DFT results

## Sn2AsTe (space group R-3m, #166), Te-site Se, 1-in-7 replacement
r²SCAN results
electronic DOS in a window of about ±0.4 eV centered on the Fermi energy: 0.438 states/eV per atom

## AlSc2YN4 (space group R-3m, #166), neutral Sc-on-Y antisite, 32-atom cell, μ_i = μ_i(pure element)
r²SCAN results
formation energy E_f: -0.81 eV

## Zn4Ag (space group C2/m, #12), (100) facet, 11.8 Å thick
DFT-LDA results
computed band gap: 0.00 eV

## Pt3Co (space group Pm-3m, #221), Pt-site Bi, 1-in-24 replacement
r²SCAN results
remark: doubtful: it includes the strain energy of another functional's geometry
substitution energy: 1.25 eV